{"compound": "titanium tantalum germanide Ti₂TaGe", "space_group": "P4/mmm, tetragonal", "system": "(110) facet, 4.7 Å film", "method": "HSE", "density of states N(E) averaged over approximately E_F ± 0.2 eV [states/eV per atom]": 0.601}
{"compound": "scandium aluminum nitride Sc₆Al₂N", "space_group": "Fm3̄m, cubic", "system": "lead at the aluminum position (Pb(Al)), 1 in 8", "method": "GGA-PBEsol", "density of states N(E) averaged over approximately E_F ± 0.4 eV [states/eV per atom]": 0.840}
{"compound": "Ir₈Al₇Co intermetallic", "space_group": "I4/mmm, tetragonal", "system": "close pair", "method": "r²SCAN", "remark": "doubtful", "pairwise interaction energy ΔE_int (positive = repulsive) [eV]": 0.365}
{"compound": "RuFeAl2", "space_group": "Fm-3m", "system": "Si substituting for Al, 1 in 16", "method": "GGA-PBEsol", "density of states N(E) averaged over approximately E_F ± 0.4 eV [states/eV per atom]": 0.989, "spin polarization ratio near the Fermi energy [%]": -46.64, "total magnetization of the cell [μB]": 8.081, "highest spin magnetic moment among all atomic sites [μB]": 1.386}
{"compound": "SrLa₂ intermetallic", "space_group": "I4/mmm, tetragonal", "method": "OFR2", "density of states N(E) averaged over approximately E_F ± 0.2 eV [states/eV per atom]": 1.309, "mean Fermi speed [10⁵ m/s]": 2.715}
{"compound": "BiSb₂GaTe₆", "space_group": "Cm, monoclinic", "system": "two-dimensional (2D) nanosheet, 1 layer", "method": "r2SCAN+D3(BJ)-ATM", "cleaving energy [J/m²]": 0.3}
{"compound": "Ga₂Ge₂O₇", "space_group": "P2₁/c, monoclinic", "system": "chromium at the germanium position (Cr(Ge)), 1 in 8", "method": "GGA-PBEsol", "remark": "doubtful: two programs disagree under PBEsol", "highest spin magnetic moment among all atomic sites [μB]": 1.487}
{"compound": "CaOBr", "space_group": "C2/m, monoclinic", "system": "two-dimensional (2D) nanosheet, 2 layers", "method": "HSE06+D3", "ionisation energy [eV]": 8.3}
{"compound": "BaCe2ZnS5", "space_group": "I4/mcm", "system": "neutral Ba vacancy, 36-atom cell, from the pure elements", "method": "GGA-PBEsol", "formation enthalpy [eV]": 4.3}
{"compound": "yttrium iron gallium carbide YFe₂Ga₂C", "space_group": "P4/mmm, tetragonal", "system": "zirconium at the yttrium position (Zr(Y)), 1 in 4", "method": "r²SCAN", "ΔE_sub [eV]": 0.6}
{"compound": "GeO₂(100) surface", "space_group": "Pnma, orthorhombic", "system": "9.7 Å film", "method": "r2SCAN+rVV10", "E_vac − E_CBM [eV]": 3.9}
{"compound": "Au₂Cu₃In intermetallic", "space_group": "P6̄2m, hexagonal", "system": "(101̄0) facet, 8.5 Å film", "method": "r2SCAN+SOC", "work function [eV]": 5.0}
{"compound": "GeI₂", "space_group": "P6₃mc, hexagonal", "system": "gallium at the germanium position (Ga(Ge)), 1 in 8", "method": "SevenNet-l3i5 (machine-learned potential)", "remark": "doubtful: it includes the strain energy of another functional's geometry", "ΔE_sub [eV]": 0.0}
{"compound": "Sr4CuPd3", "space_group": "Pm", "method": "DFT-LDA", "remark": "doubtful: it includes the strain energy of another functional's geometry", "ΔE_f [eV atom⁻¹]": -0.4}
{"compound": "CuMnSnSe4", "space_group": "Imma", "system": "neutral Sn-on-Mn antisite, 28-atom cell, from the pure elements", "method": "GGA-PBEsol", "formation enthalpy [eV]": 0.2}
{"compound": "InS", "space_group": "Cmcm", "method": "rev-vdW-DF2", "hole effective mass m_h* harmonically averaged over directions [m_e]": 0.199}
{"compound": "ordered Si₀.₅Ge₀.₂₅Sn₀.₂₅", "space_group": "P4̄m2, tetragonal", "system": "antimony at the tin position (Sb(Sn)), 1 in 8", "method": "HSE", "theoretical largest E_g near the Fermi energy [eV]": 0.752, "theoretical HOMO-LUMO gap [eV]": 0.000}
{"compound": "Y₂PTe", "space_group": "R3m, rhombohedral", "system": "sulfur at the phosphorus position (S(P)), 25% S", "method": "optB88-vdW", "density of states N(E) averaged over approximately E_F ± 0.4 eV [states/eV per atom]": 0.422}
{"compound": "NaLaHf2O6", "space_group": "Imm2", "system": "Sb substituting for Hf, 1 in 8", "method": "GGA-PBEsol", "remark": "doubtful", "ΔE_sub [eV]": 7.4}
{"compound": "Sc₂PBi", "space_group": "R3̄m, rhombohedral", "method": "GGA-PBEsol", "wavenumber of the lowest-lying optical phonon at the Brillouin zone centre (negative if imaginary) [cm⁻¹]": 108.6}
{"compound": "HfTe3", "space_group": "P21/m", "method": "r2SCAN+D3(BJ)", "ΔE_f [eV atom⁻¹]": -0.7}
{"compound": "YMnCo4", "space_group": "F-43m", "system": "neutral Y-on-Mn antisite, 24-atom cell, from the pure elements", "method": "PET-OMat-S (machine-learned potential)", "formation enthalpy [eV]": -0.5}
{"compound": "CuPt-ordered In2PAs", "space_group": "R3m", "system": "(11-20) surface, 4.2 Å film", "method": "HSE06@PBE", "theoretical bandgap [eV]": 2.3}
{"compound": "LiTiAlGa intermetallic", "space_group": "Pmm2, orthorhombic", "method": "HSE", "atomic volume [Å3/atom]": 15}